Computed values

Formula & Space group & Functional & Remark & Result & measured \\
\hline
rock salt CrN & - & LAK & - & TO phonon at Γ 413 cm⁻¹ & - \\
cubic SrF2 & Fm-3m & PBEsol & - & TO phonon at Γ 213 cm⁻¹ & zone-centre TO phonon 217 cm⁻¹ (fluorite) \\
cubic SrCl2 & - & HSEsol & - & TO phonon at Γ 143 cm⁻¹ & zone-centre TO phonon 148 cm⁻¹ (fluorite, 298 K) \\
cubic EuF2 & - & PBE & - & TO phonon at Γ 159 cm⁻¹ & zone-centre TO phonon 203 cm⁻¹ (fluorite, 80 K) \\
w-AlN & - & revPBE+D3 & the highest polar mode's & TO phonon at Γ 680 cm⁻¹ & zone-centre TO phonon 670 cm⁻¹ (hexagonal, single crystal, E1, infrared spectroscopy) \\
C & Fd-3m & r2SCAN+rVV10 & - & TO phonon at Γ 1326 cm⁻¹; LO phonon at Γ 1326 cm⁻¹ & zone-centre TO phonon 1332.5 cm⁻¹ (diamond, single crystal, natural diamond, Raman spectroscopy), zone-centre LO phonon 39.9 THz (diamond, 300 K, degenerate TO/LO mode, Raman spectroscopy) \\
CsCl-type TlBr & Pm-3m & r2SCAN-L & - & TO phonon at Γ 35.6 cm⁻¹ & zone-centre TO phonon 43 cm⁻¹ (infrared reflectivity oscillator fit) \\
cubic GaN & - & PET-MAD, harmonic, on a structure that the potential relaxed and DFT didn't & - & TO phonon at Γ 550 cm⁻¹ & zone-centre TO phonon 555 cm⁻¹ (zincblende, 298 K, Raman) \\
rock salt KBr & - & vdW-DF3-opt2 & - & TO phonon at Γ 122 cm⁻¹ & zone-centre TO phonon 114.8 cm⁻¹ (NaCl structure, hyper-Raman) \\
rock salt RbCl & No. 225 & vdW-DF3-opt2 & - & TO phonon at Γ 125 cm⁻¹ & zone-centre TO phonon 116 cm⁻¹ (infrared reflectivity oscillator fit) \\
LiV3O8 & No. 11 & RPBE & the highest polar mode's & TO phonon at Γ 1003 cm⁻¹ & - \\
ZrS3 & P21/m & revPBE+D3 & the highest polar mode's & TO phonon at Γ 507 cm⁻¹ & - \\
delafossite CuFeO2 & R-3m & revPBE & the highest polar mode's & TO phonon at Γ 559 cm⁻¹ & - \\
rock-salt MgS & Fm-3m & PBE+D3 & - & TO phonon at Γ 253 cm⁻¹ & zone-centre TO phonon 237 cm⁻¹ (NaCl type) \\
zinc blende AlP & - & optB88-vdW & - & TO phonon at Γ 429 cm⁻¹ & zone-centre TO phonon 440 cm⁻¹ (300 K) \\
KLuW2O8 & C2/c & BLYP & the highest polar mode's & TO phonon at Γ 873 cm⁻¹ & - \\
CaF2 & No. 225 & PBE & - & TO phonon at Γ 228 cm⁻¹ & zone-centre TO phonon 261 cm⁻¹ \\
B2 CsI & - & r2SCAN+rVV10 & - & TO phonon at Γ 65.5 cm⁻¹ & zone-centre TO phonon 62 cm⁻¹ (infrared reflectivity oscillator fit) \\
rock salt AgF & - & PBEsol & - & TO phonon at Γ 189 cm⁻¹ & zone-centre TO phonon 5.1 THz (NaCl structure) \\
gamma-CuBr & No. 216 & r²SCAN & from a repeat of the vibrations alone & TO phonon at Γ 131 cm⁻¹ & zone-centre TO phonon 125 cm⁻¹ (zincblende) \\
chalcopyrite ZnGeP2 & I-42d & r2SCAN+rVV10 & the highest polar mode's & TO phonon at Γ 398 cm⁻¹ & - \\
diamond cubic Si & Fd-3m & r2SCAN+rVV10 & - & TO phonon at Γ 521 cm⁻¹; LO phonon at Γ 521 cm⁻¹ & zone-centre TO phonon 517 cm⁻¹, zone-centre LO phonon 520 cm⁻¹ (Raman scattering) \\
double perovskite Ba2MgWO6 & No. 225 & r²SCAN & the highest polar mode's & TO phonon at Γ 598 cm⁻¹ & - \\
orthorhombic Sb2Se3 & - & r2SCAN+D4 & the highest polar mode's & TO phonon at Γ 232 cm⁻¹ & - \\